Compound	Space group	Case	Functional	Remark	Surface energy per unit area [J m-2]	lab value
Mn2CoAu	P4/mmm	(110) surface, 6.3 Å film	PBE	not the ground state; doubtful: it includes the strain energy of another functional's geometry	1.54	-
orthorhombic SnS	Pnma	(010) slab, 8.1 Å film	PET-MAD-S 1.6 (machine-learned potential)	-	0.41	-
trigonal InAuCuSb	P3m1	(11-20) slab, 4.3 Å film	PET-OMat-S (machine-learned potential)	-	0.59	-
ScAgGe	P-62m	(10-10) surface, 3.9 Å film	PBEsol	-	1.55	-
O3-type NaCrS2	R-3m	(11-20) surface, 3.5 Å film	SevenNet-l3i5 (machine-learned potential)	-	0.44	-
In2Ga3N2As3	Imm2	(100) surface, 3.9 Å film	PBE	-	0.38	-
MnP-type NiGe	-	(100) slab, 7.9 Å film	LDA	-	2.18	-
tetragonal Sr2MgWO6	I4/m	(100) slab, 8.3 Å film	SevenNet-l3i5 (machine-learned potential)	-	1.23	-
TiGeSi	Imm2	(010) surface, 3.5 Å film	MACE-MPA-0 (machine-learned potential)	doubtful	1.16	-
monoclinic TaNbO5	Cm	(010) slab, 3.8 Å film	PBE	doubtful: it includes the strain energy of another functional's geometry	0.46	-
LiMgN	P42/mmc	(101) surface, 11.5 Å film	PET-OMat-S+D3(BJ) (machine-learned potential)	-	1.16	-
MnCoNi2B2	Fmm2	(110) surface, 5.4 Å film	PBEsol	-	2.81	-
TlInS2-II	-	(11-20) slab, 3.8 Å film	LDA	doubtful: it includes the strain energy of another functional's geometry	0.35	-
NiAl	R-3m	(10-10) surface, 7.0 Å film	PBEsol	-	1.61	-
bcc Cr	-	(001) slab, 9.8 Å film	r2SCAN	doubtful: it includes the strain energy of another functional's geometry	1.51	Cr (bcc, Im-3m): mean surface energy = 2.2 J/m²
LiNbO3-type LiOsO3	R3c	(11-20) slab, 5.0 Å film	SevenNet-0 (machine-learned potential)	-	0.90	-